DFT results

At the PBEsol level, ordered MnSb0.2As0.8 [Immm] shows a calculated Eg of 0.00 eV. According to PBEsol, BaFe2PAs [I4mm] has a bulk elastic modulus of 93 GPa. At the PET-OMat-S (machine-learned potential) level, Cu7Rh [Fm-3m] shows a bulk elastic modulus of 155 GPa. According to PET-OMAD-S+D3(BJ) (machine-learned potential), ordered K0.5Na0.5ZnSb [P-3m1] (remark: without LO-TO splitting) has a highest Γ-point phonon frequency of 224 cm-1. At the r2SCAN level, Ba2ZrTiO6 [Fm-3m] (+1.5% uniaxial strain along [111], other dimensions held) shows a calculated smallest direct gap of 2.731 eV. According to r2SCAN, TaFePtPd [I-4m2] (remark: without LO-TO splitting) has a highest Γ-point phonon frequency of 187 cm-1. According to PBEsol, Sn2Ag2Ba [I4/mmm] (-1.5% biaxial strain in the (100) plane) has a density of electronic states g(E) within roughly 0.2 eV on either side of the Fermi level of 0.364 states/eV per atom, an E_strain of 4.537 meV/atom and a mean in-plane stress σ∥ (positive = tensile) of -1.892 GPa. According to r²SCAN+D3(BJ)-ATM+SOC, Rb2TlKH4 [Cmmm] (on the lattice of CsRb2KH4) has a calculated Eg of 1.66 eV. According to PET-OMAD-S (machine-learned potential), ordered Hf0.5Ti0.5Mo [P4/mmm] (remark: without LO-TO splitting) has a highest Γ-point phonon frequency of 266 cm-1. Measurements on unstrained CdSe (hexagonal, P63mc) find a band gap of 1.74 eV. At the DD-RSH-CAM level, CdSe [R3m] (on the lattice of CdS) shows a calculated smallest direct gap of 2.307 eV. According to r2SCAN, LaYTa2O8 [P2] has a softest optical mode frequency at q = 0 (negative if unstable) of 106.7 cm-1, a relative permittivity εr (electronic contribution, averaged over directions) of 4.327 and a directionally averaged long-wavelength refractive index of 2.080. At the r2SCAN level, SrZn2GaSi [I4mm] shows a mean atomic volume of 19.4 Å3/atom. According to r2SCAN, AlAgTeSe [I212121] has a mean atomic volume of 27.6 Å3/atom. According to rVV10, ReTiS3Se [P3m1] has a bulk elastic modulus of 50 GPa. According to HSE06+D3(BJ), TiSnHfSe6 [Cm] has a heat of formation of -1.03 eV per atom. At the r²SCAN+rVV10 level, Pb2S3 [R-3m] (on the lattice of Sn2S3) shows an avg. NN distance rNN of 2.721 angstrom and an average distance from the Pb site to its 6 nearest neighbors of 2.785 angstrom.